| formula | space group | functional | result |
|---|---|---|---|
| C11H12O5S | P-1 | r2SCAN+rVV10 | formation energy from the elements -0.38 eV per atom |
| Ba7Pd2Ag2 | Imm2 | r2SCAN | electron occupation of the 5p subshell per barium atom 6.0; EF-referenced center of mass of the occupied Ba 5p partial DOS -14.48 eV; electron occupation of the 4d subshell per palladium atom 9.7; EF-referenced center of mass of the occupied Pd 4d partial DOS -2.67 eV; electron occupation of the 4d subshell per silver atom 9.9; EF-referenced center of mass of the occupied Ag 4d partial DOS -4.97 eV |
| NaLiHgO2 | P3m1 | HSE06 | calculated band gap Eg 1.43 eV |
| Zn4MnS5 | Cm | r2SCAN | Bader volume averaged over Zn sites 13.2 Å^3; Bader volume averaged over Mn sites 13.7 Å^3; Bader volume averaged over S sites 26.7 Å^3 |
| CaMgCu2Ge2 | P-3m1 | r2SCAN | average interband ε₂ between 800 and 2500 nm 20 |
| VWFe2 | P4/mmm | r2SCAN | CIELAB lightness L* 76; CIELAB a* 5; b* (CIELAB color) 1; metric chroma C*ab 5 |
| Ca3Si4 | Immm | r2SCAN | product of resistivity and electron mean free path along the least favourable axis 29.5 ×10⁻¹⁶ Ω m² |
| ScZr2Zn2 | Cmcm | r2SCAN | rigidity modulus 41.0 GPa; Young's modulus 108 GPa; Poisson's ratio (μ) 0.31; mass density 6.12 g/cm³; bulk modulus 94.6 GPa; universal anisotropic index 0.99 |